Task: estimate the r²SCAN+rVV10 on rev-vdW-DF2 geometries result for an ordered monolayer of the alkyne C12H5F17 (R-C≡CH → RCC* + ½ H2, R = 1H,1H,2H,2H-perfluorodecyl) on bare W(110) substrate (coverage 3.54 molecules nm⁻², 1 per surface cell) (remark: this kind of calculation missed its lab check; such changes were mostly too negative).
Answer: work function shift relative to the uncoated surface 0.47 eV

Q: What does optB88-vdW on rev-vdW-DF2 geometries give for an ordered monolayer of the carboxylic acid C3H6O2 (R-COOH → RCOO* + ½ H2, R = ethyl) on bare Co(0001) substrate (coverage 3.81 molecules nm⁻², 1 per surface cell) (remark: this kind of calculation missed its lab check; such changes were mostly too negative; noisy by about 0.05 eV)?
A: The work function shift relative to the uncoated surface is -1.36 eV.

Task: estimate the BEEF-vdW on rev-vdW-DF2 geometries result for an ordered monolayer of the phosphonic acid C8H19O3P (R-PO(OH)2 → RPO3H* + ½ H2, R = octyl) on bare Cu(111) substrate (coverage 4.55 molecules nm⁻², 1 per surface cell) (remark: this kind of calculation missed its lab check; such changes were mostly too negative).
Answer: work function shift relative to the uncoated surface -0.98 eV

Task: estimate the r²SCAN+rVV10 on rev-vdW-DF2 geometries result for an ordered monolayer of the thiol C8H18S (R-SH → RS* + H*, R = octyl, H* on a surface anion) on bare rutile TiO2(110) (coverage 3.49 molecules nm⁻², 2 per surface cell) (remark: this kind of calculation missed its lab check; sensitive to the slab's thickness; such changes were mostly too negative; protons moved, so the layer isn't quite the equation's product).
Answer: work function change upon coating (vacuum level shift, no band bending) -1.16 eV

Task: estimate the BEEF-vdW on rev-vdW-DF2 geometries result for an ordered monolayer of the thiol C11H25NS (R-SH → RS* + H*, R = 11-aminoundecyl, H* on a surface anion) on bare α-Al2O3(0001) (5.11 molecules per nm², 1 per cell) (remark: this kind of calculation missed its lab check; such changes were mostly too negative).
Answer: work function change upon coating (vacuum level shift, no band bending) 0.29 eV

Q: What does BEEF-vdW on rev-vdW-DF2 geometries give for an ordered monolayer of the alcohol C12H26O (R-OH → RO* + H*, R = dodecyl, H* on a surface anion) on bare monoclinic HfO2(001) (2.53 molecules per nm², 2 per cell) (remark: this kind of calculation missed its lab check; such changes were mostly too negative; includes a rearrangement of the surface)?
A: The work function change upon coating (vacuum level shift, no band bending) is -0.91 eV.

Task: estimate the optB88-vdW on rev-vdW-DF2 geometries result for an ordered monolayer of the phosphonic acid C18H39O3P (R-PO(OH)2 → RPO3H* + ½ H2, R = octadecyl) on bare Mo(110) (4.09 molecules per nm², 2 per cell) (remark: this kind of calculation missed its lab check; such changes were mostly too negative; noisy by about 0.05 eV).
Answer: work function shift relative to the uncoated surface -1.95 eV

Task: estimate the optB88-vdW on rev-vdW-DF2 geometries result for an ordered monolayer of the phosphonic acid C4H11O3P (R-PO(OH)2 → RPO3H* + ½ H2, R = butyl) on bare Ru(0001) substrate (coverage 3.17 molecules nm⁻², 1 per surface cell) (remark: this kind of calculation missed its lab check; such changes were mostly too negative; noisy by about 0.05 eV).
Answer: work function shift relative to the uncoated surface -2.09 eV